Rh thermal ALD process [RhCl(CO)2]2/NH3 on Rh(111), doses: 10 Pa for 2 s then 100 Pa for 10 s, with 5 s purges / a mean-field microkinetic model on r2SCAN+rVV10//rev-vdW-DF2 (worse than guessing on published processes) (remark: this model missed its lab check; depends on steps whose barriers are unknown; the model has no sink for the precursor's carbon, so any that stays limits growth; the slab's lower magnetic state isn't used; no growth of Rh; that may be false, as this functional puts deposition too far uphill; not yet steady) / net Rh loading per cycle at T = 100 °C: 0.00 atoms/nm² / net Rh loading per cycle at T = 200 °C: 0.011 atoms/nm²